First-principles data

rVV10 run on Sc8SiAs3Te4 (R-3m, No. 166) finished: DOS near EF (about ±0.4 eV) = 0.428 states/eV per atom
r2SCAN run on RhPd3 (Pm-3m, No. 221), neutral C interstitial (C_i), 32-atom simulation cell finished: DOS near EF (about ±0.4 eV) = 1.478 states/eV per atom
r2SCAN run on TaSn3S7Se (P3m1, No. 156), Nb incorporated on the Ta sublattice (Nb_Ta), 1 out of 4 finished: DOS near EF (about ±0.4 eV) = 0.184 states/eV per atom
LDA run on Nb2Te3 (C2/m, No. 12) finished: DOS near EF (about ±0.4 eV) = 0.589 states/eV per atom
PBEsol run on Ti3As (I-4, No. 82), Ge incorporated on the As sublattice (Ge_As), x_Ge = 25% finished: DOS near EF (about ±0.4 eV) = 0.949 states/eV per atom
PBEsol run on TaCo2B4 (Immm) finished: DOS near EF (about ±0.4 eV) = 0.339 states/eV per atom
HSE06 run on ZrMnP (Pnma, No. 62), Hf incorporated on the Zr sublattice (Hf_Zr), x_Hf = 12.5% finished: DOS near EF (about ±0.4 eV) = 0.371 states/eV per atom, near-EF spin polarization = -3.67 %, net μ_spin per cell = 18.77 μ_B, highest spin magnetic moment among all atomic sites = 3.036 μ_B
HSE06 run on HfZrMoRh (P4mm, No. 99), neutral Mo vacancy (V_Mo), 32-atom simulation cell finished: DOS near EF (about ±0.4 eV) = 0.686 states/eV per atom